First-principles data

Ge1 V6 W1 in Amm2, Ge$_\text{V}^{0}$ center (site 1 of 4), calculated in a cell of 32 atoms by BEEF-vdW => DOS within ~0.4 eV of E$_{F}$ 0.870 states/eV per atom
C3 V4 in Cmmm, Va$_\text{C}^{0}$ center (site 2 of 2), calculated in a cell of 28 atoms by r²SCAN => DOS within ~0.4 eV of E$_{F}$ 0.626 states/eV per atom
Cu5 Pt7 in P4mm, Ag$_\text{Cu}$ center (site 3 of 5), 5% Ag doping by r²SCAN+SOC (remark: doubtful) => DOS within ~0.4 eV of E$_{F}$ 0.932 states/eV per atom
ordered HfTe$_{0.5}$Se$_{3.5}$ in Pm by r²SCAN+SOC => DOS within ~0.4 eV of E$_{F}$ 0.124 states/eV per atom, E$_{mix}$ (ref. HfTe$_{4}$ and HfSe$_{4}$, both P4/mcc) 2.630 meV per atom
ruthenium monoboride in P$\bar{6}$m2, Bi$_\text{Ru}$ center, 1/18 substitution by r²SCAN => DOS within ~0.4 eV of E$_{F}$ 0.307 states/eV per atom
Au2 Cu4 La3 in C2/m, La$_\text{Au}^{0}$ center, calculated in a cell of 27 atoms by GGA-PBEsol => DOS within ~0.4 eV of E$_{F}$ 0.744 states/eV per atom
Mo1 Ru5 Ta2 W2 in P2/m by r²SCAN => DOS within ~0.4 eV of E$_{F}$ 0.607 states/eV per atom
Gd1 Os2 Si2 in I4/mmm, Ru$_\text{Os}$ center, 1/10 substitution by HSE => DOS within ~0.4 eV of E$_{F}$ 0.368 states/eV per atom, near-E$_{F}$ spin polarization -3.07 %, total spin magnetic moment of the cell 36.3 μB, maximum spin magnetic moment on a single atom 7.149 μB
titanium triselenide in P2$_{1}$/m by DFT-LDA => DOS within ~0.4 eV of E$_{F}$ 0.226 states/eV per atom
Hf3 N6 Sc2 Y1 in C2/m by r²SCAN => DOS within ~0.4 eV of E$_{F}$ 0.233 states/eV per atom
FeSi2 in P4/mmm, Pt substituting for Si, 12.5% Pt by WC (remark: doubtful: the average over energy may be far from the value at the Fermi level itself, and can even change the other way) => DOS within ~0.4 eV of E$_{F}$ 0.534 states/eV per atom
beta-diniobium carbide, N$_\text{C}$ center (site 2 of 2), 1/9 substitution by optPBE-vdW => DOS within ~0.4 eV of E$_{F}$ 0.472 states/eV per atom
Ca4MgIn3 in R-3m by HSE12s+SOC => DOS within ~0.4 eV of E$_{F}$ 0.417 states/eV per atom
Co8 Mo1 Nb1 Ta2 in P3m1 by r²SCAN => DOS within ~0.4 eV of E$_{F}$ 1.184 states/eV per atom, near-E$_{F}$ spin polarization -20.93 %, maximum spin magnetic moment on a single atom 1.689 μB
MgCu4Sn-type MgLaNi$_{4}$, Zn$_\text{Mg}$ center, 1/4 substitution by r²SCAN => DOS within ~0.4 eV of E$_{F}$ 0.800 states/eV per atom
ordered In$_{0.5}$Al$_{0.5}$Sb in Cm, Si$_\text{In}$ center, 1/9 substitution by GGA-PBEsol => DOS within ~0.4 eV of E$_{F}$ 0.403 states/eV per atom